First-principles data

At the r2SCAN with spin–orbit coupling level, BiRb3Se6Y2 (No. 12) shows a valence spin splitting of 0.00 meV, a valence spin splitting coefficient α of 0.00 eV Å, a conduction spin splitting of 0.00 meV and a conduction spin splitting coefficient α of 0.00 eV Å.
According to r2SCAN with spin–orbit coupling, cesium zirconium chloride (Cs2ZrCl6) (No. 225) has a valence spin splitting of 0.00 meV, a valence spin splitting coefficient α of 0.00 eV Å, a conduction spin splitting of 0.00 meV and a conduction spin splitting coefficient α of 0.00 eV Å.
At the r2SCAN with spin–orbit coupling level, C14H13IN2PdS (No. 2) shows a valence spin splitting of 0.00 meV, a valence spin splitting coefficient α of 0.00 eV Å, a conduction spin splitting of 0.00 meV and a conduction spin splitting coefficient α of 0.00 eV Å.
According to r2SCAN with spin–orbit coupling, NaTlSr2Cl6 (R3) has a valence spin splitting of 3 meV, a conduction spin splitting of 38 meV and a conduction spin splitting coefficient α of 0.27 eV Å.
According to r2SCAN with spin–orbit coupling, BaVO2(PO4) (P21/c) has a valence spin splitting of 0.00 meV, a valence spin splitting coefficient α of 0.00 eV Å, a conduction spin splitting of 0.00 meV and a conduction spin splitting coefficient α of 0.00 eV Å.
According to r2SCAN with spin–orbit coupling, Ag2O5SiTi (No. 129) has a valence spin splitting of 0.00 meV, a valence spin splitting coefficient α of 0.00 eV Å, a conduction spin splitting of 0.00 meV and a conduction spin splitting coefficient α of 0.00 eV Å.
At the r2SCAN with spin–orbit coupling level, β-zinc pyrophosphate shows a valence spin splitting of 0.00 meV, a valence spin splitting coefficient α of 0.00 eV Å, a conduction spin splitting of 0.00 meV and a conduction spin splitting coefficient α of 0.00 eV Å.
According to r2SCAN with spin–orbit coupling, CaK2O6P2 (No. 12) has a valence spin splitting of 0.00 meV, a valence spin splitting coefficient α of 0.00 eV Å, a conduction spin splitting of 0.00 meV and a conduction spin splitting coefficient α of 0.00 eV Å.
According to r2SCAN with spin–orbit coupling, Ga2S3TeZn (No. 1) has a valence spin splitting of 3 meV, a valence spin splitting coefficient α of 0.13 eV Å, a conduction spin splitting of 3 meV and a conduction spin splitting coefficient α of 0.27 eV Å.
At the r2SCAN with spin–orbit coupling level, CsHfSe2F (P21/m) shows a valence spin splitting of 0.00 meV, a valence spin splitting coefficient α of 0.00 eV Å, a conduction spin splitting of 0.00 meV and a conduction spin splitting coefficient α of 0.00 eV Å.
At the r2SCAN with spin–orbit coupling level, F6HgPbRb2 (No. 225) shows a valence spin splitting of 0.00 meV, a valence spin splitting coefficient α of 0.00 eV Å, a conduction spin splitting of 0.00 meV and a conduction spin splitting coefficient α of 0.00 eV Å.
According to r2SCAN with spin–orbit coupling, silver thiophosphate (Ag3PS4) (No. 31) has a valence spin splitting of 1 meV, a valence spin splitting coefficient α of 0.08 eV Å and a conduction spin splitting of 0.00 meV.
At the r2SCAN with spin–orbit coupling level, zinc tungstate (ZnWO4) (No. 13) shows a valence spin splitting of 0.00 meV, a valence spin splitting coefficient α of 0.00 eV Å, a conduction spin splitting of 0.00 meV and a conduction spin splitting coefficient α of 0.00 eV Å.
At the r2SCAN with spin–orbit coupling level, C14H18N2O5Zn (No. 15) shows a valence spin splitting of 0.00 meV, a valence spin splitting coefficient α of 0.00 eV Å, a conduction spin splitting of 0.00 meV and a conduction spin splitting coefficient α of 0.00 eV Å.
According to r2SCAN with spin–orbit coupling, C4H7BF2N2O2 (P21/c) has a valence spin splitting of 0.00 meV, a valence spin splitting coefficient α of 0.00 eV Å, a conduction spin splitting of 0.00 meV and a conduction spin splitting coefficient α of 0.00 eV Å.
At the r2SCAN with spin–orbit coupling level, GeLiTe2 (No. 2) shows a valence spin splitting of 0.00 meV, a valence spin splitting coefficient α of 0.00 eV Å, a conduction spin splitting of 0.00 meV and a conduction spin splitting coefficient α of 0.00 eV Å.